hybrid DFT (HSE06) predicts that a (1 0 0)-oriented MgSnFeF6 surface (space group C2) (slab thickness = 10.5 Å) has an electron affinity χ of 1.89 eV. PBEsol+D3(BJ) gives a sheet of Ga6Te2Se3S (space group Cm) (2 layers) (remark: doubtful) an electron affinity χ of 3.93 eV. DFT-PBEsol predicts that a (0 1 0)-oriented Ag2CdSiSSe3 surface (space group Cm) (slab thickness = 8.2 Å) has an electron affinity χ of 4.42 eV. hybrid DFT (HSE06) predicts that a (1 0 0)-oriented strontium selenite surface (space group Pnma) (slab thickness = 18.7 Å) has an electron affinity χ of 1.20 eV. hybrid DFT (HSE06) predicts that a (1 0 0)-oriented In2AlAs3 surface (space group C2) (slab thickness = 18.9 Å) has an electron affinity χ of 3.98 eV. DFT (r2SCAN) gives a (11-20)-oriented zinc selenide surface (space group R3m) (slab thickness = 8.0 Å) an electron affinity χ of 3.48 eV. Experimentally, ZnSe (F-43m) has an electron affinity of 3.9 eV. WC predicts that a (1 1 0)-oriented MgHN surface (space group Ama2) (slab thickness = 5.3 Å) has an electron affinity χ of 2.67 eV. DFT (r2SCAN) gives a (1 0 0)-oriented Ba2MgAs2 surface (space group Cmc21) (slab thickness = 6.8 Å) an electron affinity χ of 2.91 eV.